First-principles data

HSE06 predicts that Rb2TiCl4Br2 (space group I4/mmm) (+0.8% biaxial strain in the (001) plane) has an average volume per atom of 31.3 Å3/atom.
PBEsol predicts that rhombohedral ordered YSe₀.₅S₀.₅ (space group R3m, no. 160) has a minimum optical phonon frequency ω_min at the Γ point (imaginary modes negative) of 143.2 cm⁻¹.
r2SCAN gives YZnCuSi2 (space group I-4m2) an average volume per atom of 16.3 Å3/atom.
r²SCAN+rVV10 predicts that monoclinic W₂SeS₂Te (space group Cm, no. 8) (under uniaxial strain of +1% in the [001] direction) (remark: without LO-TO splitting) has an ω_max(Γ) of 415 cm⁻¹.